Simulation summary

## CH3C(CH)O* dissociation to CH3CCH* + O* on the RhAl(110) surface exposing both Al and Rh
RPBE//rev-vdW-DF2 results
barrier height from the adsorbed reactant to the transition state: 0.96 eV

## Pd5GaAs (space group P4/mmm), crystal structure from r2SCAN
LAK results
average Fermi velocity: 7.26 ×10⁵ m/s

## CH3CNHCH(ads) → CH3CNCH(ads) + H(ads) on the Ir(111) surface
rev-vdW-DF2 results
remark: this method missed its lab check
barrier height from the adsorbed reactant to the transition state: 1.91 eV

## amorphous multicomponent oxide with In, Ga and Zn cations in a mole ratio of 1:3:6, O atom (bonded to 1 Ga and 3 Zn; 3.48 Å from the defect) at an O vacancy (charge 0; the missing O was bonded to 1 In, 1 Ga and 1 Zn; nearest metals Ga at 1.7 Å, In at 1.8 Å, Zn at 2.5 Å, Zn at 3.3 Å and Zn at 3.5 Å)
r²SCAN results
remark: such values missed their lab check; a learned potential made the glass
¹⁷O NMR quadrupolar coupling parameter C_Q: -2.70 MHz
EFG tensor asymmetry: 0.53

## amorphous-phase InGaZnO4, O atom (bonded to 2 In and 1 Ga; 2.95 Å from the defect) at an O vacancy (charge 0; the missing O was bonded to 1 In and 3 Zn; nearest metals In at 1.6 Å, Zn at 1.8 Å, Zn at 2.2 Å, Zn at 2.6 Å and In at 3.2 Å)
r²SCAN results
remark: not checked against measurements; a learned potential made the glass; with the core hole its sign may differ
O 1s XPS binding energy shift (initial-state approximation) referenced to the mean of all O sites in the defect-free film: 0.15 eV
O 1s BE shift (initial state only, same atom, defective minus pristine): 0.00 eV

## 4H-SiC, defect pair of a Si vacancy defect and a Te-on-Si substitution, lowest-energy state along the hop path
r²SCAN results
remark: not checked against measurements
relaxation volume (charge state -2, electron reservoir at the VBM): 5.7 Å^3
relaxation volume in charge state -2 with the Fermi level at the conduction band minimum: 5.0 Å^3

## aqueous [CdCl3(OH)]²⁻ ion, four-coordinate tetrahedral, total spin 0
B3LYP-D4/C-PCM with no outer waters results
bond distance d(O–H) for the H with the most positive atomic charge: 0.969 Å
vibrational zero-point energy: 35.1 kJ mol⁻¹
coordination number of Cd: 4

## a free-standing (001) film of 6 cation layers cut from polar orthorhombic (Pca21) ZrO2, polar axis c, 1×2 cell, with 2 × (OH⁻ added on the positive face and H⁺ added on the negative face), doped with 1 Ge for Zr per 53 Å² cell, dopants in the outermost cation layer at the polarization's negative face
r2SCAN on r2SCAN+rVV10 geometries results
remark: not checked against measurements; sensitive to the arrangement of H
vacuum-level step change ΔΔE_vac (doped minus undoped, positive minus negative side of the polarisation): -0.98 eV

## CuAu-I ordered InGaAs2 (space group P-4m2), In vacancy defect, chemically ordered alloy, most stable configuration at every charge state
HSEsol results
remark: not checked against measurements
double acceptor level (2−/1−) above Ev: 0.44 eV
dε(-1/-2)/dP, referenced to the VBM: 3 meV/GPa
pressure dependence of the (-1/-2) level depth below EC, d(EC − ET)/dP: 93 meV/GPa

## monoclinic (P21/c) HfO2 with Tm on 12.5% of the cation sites and compensating vacancies on 3.12% of the O sites, stress-free, one quasi-random Hf28Tm4O62 cell
LDA results
remark: not checked against measurements
shortest edge length of the pseudo-cubic unit cell: 5.095 Å
intermediate pseudocubic lattice parameter: 5.148 Å
maximum pseudocubic lattice parameter: 5.246 Å

## bare, unpassivated (0001) surface of the α polymorph of Al2O3, surface Al atom (bonded to 3 O, and to Cl of the adsorbate; 0.3 Å above the adsorbate-free surface's top heavy atom) beside intact adsorbed MoOCl4, adsorbed at a surface density of 0.73 × 10¹⁴ per cm²
PBEsol ΔSCF on r2SCAN+rVV10 geometries results
remark: its lab check passed, but had no case like this; partly dissociated, with a bond stretched by over 18%; its calibration, in a metal, may not carry over; a bond of the surface opens
BE(Al 2p3/2) relative to E_vac of the surface prior to adsorption (single-line experimental calibration): 78.59 eV

## reaction Rh(cod)(Cp)* → Rh(Cp)* + cod* on Rh(111) precovered with 3.8 NH per nm², 1.57 nm² cell, cod: 1,5-cyclooctadiene
harmonic transition-state theory on RPBE//rev-vdW-DF2 results
remark: DFT didn't follow the whole path; may be too fast, as any rise to the separated fragments isn't counted; the reactant is unbound in this method, so this means little
log10(kf/s⁻¹) at 200 °C: -13.6
log10(kf/s⁻¹) at 300 °C: -8.8
log10(kf/s⁻¹) at 400 °C: -5.5

## Ru(0001) with a terrace Cl density of 1.0 per nm², etch step *RuO2 + *Cl → RuO2Cl(g) (the Ru is an adatom, and takes Cl from the terrace), 1.01 nm² supercell
RPBE//r2SCAN+rVV10 results
remark: not checked against measurements; a structure isn't fully relaxed; the open-shell product is less sure
overall activation energy with desorption included, taken as the largest climb from any state to a later one: 3.46 eV

## single Ru adatom on Mo(110) with 0.25 ML Al substituted into the top layer
transition-state theory on r2SCAN+rVV10 results
remark: not checked against measurements; the added element's arrangement is assumed
single-path hopping rate in the most favorable direction at 25 °C: 0.00013 s⁻¹
single-path hopping rate in the most favorable direction at 100 °C: 0.23 s⁻¹
single-path hopping rate in the most favorable direction at 250 °C: 1100 s⁻¹
single-path hopping rate in the most favorable direction at 400 °C: 120000 s⁻¹

## gaseous SiH2Br⁺, singlet, cation of: bromosilyl radical
ωB97X-D3(BJ) results
ZPE: 0.465 eV

## amorphous-phase Ga2O3, O atom (of a hydroxyl; neighbours Ga at 1.95 Å (which has 5 O), Ga at 1.96 Å (5 O); H at 0.975 Å; 0.98 Å from the defect) at interstitial H (charge +1; as a hydroxyl; nearest metals Ga at 2.3 Å, Ga at 2.4 Å, Ga at 2.5 Å, Ga at 2.7 Å and Ga at 3.1 Å)
r2SCAN with half a core hole results
remark: such values missed their lab check; a learned potential made the glass
O K-edge absorption onset shift relative to the same atom without the defect: 1.65 eV
change in oxygen K-edge X-ray absorption centroid energy from that of the same atom without the defect: 1.67 eV